Calculated properties

| Crystal | Space group | Case | Functional | Result |
|---|---|---|---|---|
| α-Al2O3 | R-3c | Cu on Al's site, neutral, 2 unpaired electrons | r2SCAN | separation between the copper atom and each of its 3 nearest oxygen atoms 1.93 Å; spring constant along the Cu–O axis for each of the 3 nearest O atoms 7.4 eV/Å²; d(Cu–O) for the 4th–6th nearest O atoms 2.02 Å; Cu–O stretching force constant for the 4th to 6th nearest O atoms 3.8 eV/Å² |
| bixbyite indium sesquioxide | - | Cu_In, indium site of point symmetry S6, charge-neutral, total spin moment 2 μ_B per defect | HSE06 | separation between the copper atom and each of its 6 nearest oxygen atoms 2.06 Å; spring constant along the Cu–O axis for each of the 6 nearest O atoms 1.8 eV/Å² |